Computed values

LAK on r2SCAN geometries run on amorphous InGaZnO4 with a low mass density of 5.24 g cm⁻³, O atom (bonded to 1 In and 2 Ga; 2.88 Å from the defect) at an O vacancy holding one H (charge -1; as H on metal; the missing O was bonded to 2 In and 1 Ga; nearest metals Ga at 1.8 Å, In at 2.2 Å, In at 2.5 Å, Ga at 3.2 Å and In at 3.5 Å) (remark: such values missed their lab check; a learned potential made the glass; metals trap two of the electrons, and in HSE06 such forms are almost never as stable as charge +1; includes a lasting rearrangement of the glass) finished: electric quadrupole coupling constant C_Q of the O-17 nucleus = 4.70 MHz